Within r²SCAN, Cu substituting for Ti at the Σ5 (210)[001] symmetric tilt grain boundary in rock-salt TiN (substitutional at the most open Ti site, one solute per 0.80 nm²) (remark: not checked against measurements) is found to have a segregation energy from a substitutional site in bulk TiN (negative if bound) of -0.88 eV.